DFT results

Q: What does r2SCAN+rVV10 give for Zr<sub>2</sub>MnTl<sub>2</sub>S<sub>6</sub> in C2/m?
A: The modulus of the Mn atomic spin moment with SO coupling is 4.32 μB.

Task: estimate the DFT (r2SCAN) result for CoPd2Pt6 in P-6m2.
Answer: modulus of the Co atomic spin moment with SO coupling 2.28 μB and modulus of the Pd atomic spin moment with SO coupling 0.26 μB

Task: estimate the r2SCAN+U result for Na₂CoPt₂O₆ in #12.
Answer: modulus of the Co atomic spin moment with SO coupling 2.59 μB and net μ<sub>spin</sub> (SOC) 3.00 μB per formula unit

Task: estimate the DFT (r2SCAN) result for AuCu<sub>2</sub>Pd<sub>2</sub>Mn in Pmc2<sub>1</sub>.
Answer: modulus of the Mn atomic spin moment with SO coupling 4.10 μB

Q: What does r2SCAN+rVV10 give for HfU<sub>2</sub>Rb<sub>2</sub>Te<sub>6</sub> in C2/m?
A: The modulus of the U atomic spin moment with SO coupling is 2.56 μB, the modulus of the Hf atomic spin moment with SO coupling is 0.16 μB and the net μ<sub>spin</sub> (SOC) is 5.78 μB per formula unit.

Q: What does r2SCAN+U give for CrPbNaF<sub>6</sub> in P-31c?
A: The modulus of the Cr atomic spin moment with SO coupling is 2.41 μB and the net μ<sub>spin</sub> (SOC) is 3.00 μB per formula unit.

Task: estimate the r2SCAN+U result for PuAcBa<sub>2</sub>O<sub>6</sub> in P2<sub>1</sub>/c.
Answer: modulus of the Pu atomic spin moment with SO coupling 2.62 μB

Task: estimate the DFT (r2SCAN) result for MnNi6Ir in P4/mmm.
Answer: modulus of the Mn atomic spin moment with SO coupling 3.70 μB, modulus of the Ni atomic spin moment with SO coupling 0.88 μB, modulus of the Ir atomic spin moment with SO coupling 0.99 μB and net μ<sub>spin</sub> (SOC) 9.69 μB per formula unit